DFT results

WPdPt14 (space group P4/mmm, no. 123) | r²SCAN | N(EF) 1.25 per eV per atom
TaNi3Se4 (space group P-43m, no. 215) | r²SCAN | 450 nm reflectance 34 % | 550 nm reflectance 25 % | 633 nm reflectance 19 % | 650 nm reflectance 18 %
TlAg2MnBr6 (space group R3) | r2SCAN+U+rVV10 | ΔHf -0.7 eV/atom
CsMnCl4 (space group C2/m, no. 12) | r2SCAN+U+rVV10 | calculated smallest valence-to-conduction band separation at the same k-point 1.04 eV
Sr3Rh4Cu2 (space group C2/m, no. 12) | r²SCAN | bulk resistivity times mean free path along the axis where the product is largest 159 ×10⁻¹⁶ Ω m²
Sc2IrAuGa4 (space group Amm2, no. 38) | r²SCAN | average Bader volume per Sc atom 11.5 Å3 | average Bader volume per Ir atom 24.5 Å3 | average Bader volume per Au atom 24.2 Å3 | average Bader volume per Ga atom 16.2 Å3
GaUI4 (space group C2/m) | r2SCAN+rVV10 | effective electron mass in the b direction 0.42 mₑ | effective electron mass at 2° to the a direction 1.2 mₑ | electron effective mass at 2° from c* 26 mₑ
Sr2Mg2Bi3 (space group C2/m, no. 12) | r2SCAN+rVV10 | average Bader volume per Sr atom 21.6 Å3 | average Bader volume per Mg atom 8.5 Å3 | average Bader volume per Bi atom 56.4 Å3
Y2PdS (space group Cmcm) | r²SCAN | Im ε_inter at ħω = 0.5 eV 43 | Im ε_inter at ħω = 0.75 eV 32 | Im ε_inter at ħω = 1 eV 18 | Im ε_inter at ħω = 1.25 eV 11 | Im ε_inter at ħω = 1.5 eV 11 | Im ε_inter at ħω = 2 eV 12
NiIn4 (space group Im-3m, no. 229) | r²SCAN | optical absorption per unit volume of a small spherical particle in water between 400 and 700 nm 15 μm²/μm³ | optical absorption per unit volume of a small spherical particle in water between 700 and 1350 nm 3.0 μm²/μm³
GeO2N (space group Pm, no. 6) | r2SCAN+rVV10 | smallest nitrogen–nitrogen separation d_min 1.09 Å | minimum Ge–O interatomic distance 1.75 Å
Tb2Pd2Sn (space group P4/mbm) | r²SCAN | modulus of elasticity in shear 33.5 GPa | Young's modulus E 90.0 GPa | Poisson's ratio 0.35 | mass density 9.84 g/cc | bulk modulus under hydrostatic loading 97.0 GPa | universal anisotropy factor AU 0.28